Computed values

orthorhombic ordered AlAs0.25P0.75 [Pmm2] by DFT-HSE06 => volume 21 Å³ per atom
rhombohedral ordered Sn0.4Si0.2Ge0.4 [R3m], at 2 GPa by PET-OMat-S (machine-learned potential) => volume 27 Å³ per atom